First-principles data

* theta-CuGa₂ (space group P4/mmm), (110) top surface, current in that plane and perpendicular to [1-10], single crystal with fully diffuse surfaces: r2SCAN + a Boltzmann size-effect model (remark: not checked against measurements; its bulk resistivity comes from a calculation that missed its lab check) thin-film resistivity at 295 K and 5 nm thickness 19.9 μΩ·cm, thin-film resistivity at 295 K and 10 nm thickness 15.1 μΩ·cm, thin-film resistivity at 295 K and 20 nm thickness 12.3 μΩ·cm
* the reaction Ru(C2H5)(CO)2* → Ru(CO)2* + C2H5* on Ru(10-11): RPBE//rev-vdW-DF2 (remark: this method puts whole depositions too far uphill) reaction energy with each species adsorbed separately -0.01 eV
* vapor-phase elimination of atomic Cl from HfOCl to give HfO: CCSD(T)//ωB97X-D3(BJ) (remark: not checked against measurements) bond cleavage energy at 0 K 4.12 eV
* Na₂Si₂O₅ (amorphous), reaction Si-O + H2O → Si-OH + H-O of one molecule with one Si-O bond, at one 1.57 Å bond picked for a low transition state, with the attacked Si bonded to 4 O, and the leaving O to 1 Si and 3 Na at angles of 119°, 119° and 120° to the bond: r2SCAN on r2SCAN+rVV10 geometries (remark: barely checked against measurements; a learned potential made the glass; other bonds change too; probably about 0.2 eV too low, to judge by coupled cluster on molecules; the search is unsure in glasses with a metal; the attacked bond doesn't fully break) energy of the transition state with respect to the separated reactants (free molecule and glass) 0.19 eV
* N penetration into Ta(110), 1.6 N atoms/nm², from its most stable site on the surface to that up to 2.15 Å deep: rev-vdW-DF2 + harmonic transition-state theory common logarithm of the first-order rate constant (s⁻¹) at 200 °C -2.2, common logarithm of the first-order rate constant (s⁻¹) at 300 °C 0.4, common logarithm of the first-order rate constant (s⁻¹) at 400 °C 2.3
* ferroelectric orthorhombic HfO₂, hafnium-site tantalum (Ta_Hf), net spin 0 μB at charge +1 and 1 μB at charge 0: HSE06 (remark: such values missed their lab check) reorganization energy in charge state +1, from the optimized geometry of charge state 0 0.93 eV, mean number of phonons emitted (Huang–Rhys factor) on relaxing in charge state +1 from the charge 0 geometry 17, effective vibrational energy ħΩ of the charge +1 state along the +1/0 configuration coordinate 48 meV, reorganization energy in charge state 0, from the optimized geometry of charge state +1 0.89 eV, mean number of phonons emitted (Huang–Rhys factor) on relaxing in charge state 0 from the charge +1 geometry 17, effective vibrational energy ħΩ of the charge 0 state along the +1/0 configuration coordinate 45 meV
* the gas-phase dissociative electron attachment e⁻ + HfPh(OMe)3 → HfPh(OMe)2 + OCH3⁻: B2GP-PLYP-D3(BJ)//ωB97X-D3(BJ) (remark: not checked against measurements) thermochemical threshold at 0 K 3.94 eV
* clean (110) surface of molybdenum, surface Mo atom (bonded to 10 Mo, and to 3 C and Pt of the adsorbate; 0.2 Å above the adsorbate-free surface's top heavy atom) beside the adsorbed product of the step Pt(MeCp)Me3 → Pt(MeCp)Me2* + Me*, coverage 0.89 per nm²: r2SCAN+rVV10 (remark: the product may have lower forms) shortest Mo-Mo bond distance 2.74 angstrom, maximum Mo–Mo bond length 3.20 angstrom, length of the shortest molybdenum–carbon bond to the adsorbate 2.21 angstrom, longest Mo–C bond length to the adsorbate 2.39 angstrom, d(Mo–Pt_ads) 2.74 angstrom